Crystal, System, Functional, Remark, Result
Mo(110) with 3.6 F per nm² on its terrace, "etch step *MoO + *F → MoOF(g) (the Mo is an adatom, and takes F from the terrace), 1.12 nm² cell", r2SCAN+rVV10, not checked against measurements; the open-shell product is less sure, "ΔE_rxn (to separated products) 5.22 eV; energy of the desorbed gaseous product relative to its adsorbed state 5.43 eV; product desorption energy, starting from its lowest-energy adsorption mode found 5.77 eV"
the reaction NH3* → NH2* + H* on Ru(0001) precovered with 2.5 acac per nm², "1.59 nm² cell, acac: acetylacetonate", RPBE//rev-vdW-DF2, not checked against measurements, reaction energy with each species adsorbed separately 0.20 eV
densified glassy SiO₂, "reaction Si-O + HF → Si-F + H-O of one molecule with one Si-O bond, a single typical 1.63 Å bond between the attacked Si (bound to 4 O) and the leaving O (bound to 2 Si, bond angle 148°)", rev-vdW-DF2 on r2SCAN+rVV10 geometries, the same calculation in r2SCAN+rVV10 missed its lab check on reaction energies; the glass is a bond-switching model, "ΔE_rxn (vs. free molecule + empty glass, negative = favourable) 0.43 eV"